Calculations on a (100)-oriented beta-InGaO3 surface (d_slab = 12.7 Å) with LDA yield an EA of 5.30 eV.
Calculations on a (10-10)-oriented 4H-SiC surface (5.3 Å layer with hydrogen surface passivation) with PBE+D3(BJ) yield an EA of 1.95 eV.
Calculations on a (0001)-oriented film of Si3N4 (t ≈ 7 Å, outermost N atoms replaced with P) with LDA yield an EA of 4.75 eV.
With LDA, we obtain for a (100)-oriented monoclinic In2O3 surface (C2/m) (d_slab = 6.4 Å) an EA of 5.87 eV. In the lab, In2O3 (Ia-3) shows an electron affinity of 4.5 eV.
With GGA-PBEsol, we obtain for the (100) surface of Bi2O2Se (I4/mmm) (3.9 Å film) an EA of 3.50 eV.
With GGA-PBE, we obtain for a (110)-oriented orthorhombic Ti2N2O surface (Cmc21) (d_slab = 10.3 Å) an EA of 2.57 eV.
With GGA-PBE, we obtain for a (100)-oriented PbFCl-type BaFCl surface (d_slab = 6.5 Å) an EA of 1.15 eV.
With r²SCAN, we obtain for a (110)-oriented InSb-I surface (d_slab = 14.1 Å) an EA of 3.94 eV. When the (110) surface of InSb (F-43m) is measured, the electron affinity is 4.59 eV (single crystal, (110) face, photoelectric threshold minus gap).
With GGA-PBE, we obtain for the (311) surface of cubic SrF2 (Fm-3m) (8.8 Å film) an EA of 1.48 eV.
Calculations on a nanosheet of Janus PtSSe (thickness 1 layer) with LDA (remark: doubtful) yield an EA of 4.41 eV.
With HSE06@PBE, we obtain for a (110)-oriented zinc-blende InP surface (F-43m) (d_slab = 16.6 Å) an EA of 3.91 eV. In experiments on it, the electron affinity is 4.38 eV (single crystal, (110) face, photoelectric threshold minus gap).
With r²SCAN, we obtain for a (100)-oriented orthorhombic SiGe surface (Iba2) (10.2 Å layer with hydrogen surface passivation) an EA of 3.99 eV.
Calculations on a (010)-oriented monoclinic In3Al2GaN6 surface (Cm) (d_slab = 5.0 Å) with r²SCAN yield an EA of 4.31 eV.
With LDA, we obtain for a sheet of InS (P-6m2) (4 layers) an EA of 5.21 eV.
With GGA-PBEsol, we obtain for the (100) surface of BVS4 (I-4) (5.1 Å film) an EA of 5.45 eV.
Calculations on a sheet of Sb8Te7S5 with r²SCAN (remark: doubtful) yield an EA of 4.29 eV.